compound & symmetry & theory & refractive index n for 589 nm light polarised almost normal to the a–b plane & refractive index at 589 nm for light polarized along b & refractive index at 589 nm in a direction 7° from the a axis \\
\hline
SnTiCsBr6 & C2, No. 5 & r2SCAN+U+rVV10 shifted to the HSE06 gap & 1.94 & 1.98 & 2.22 \\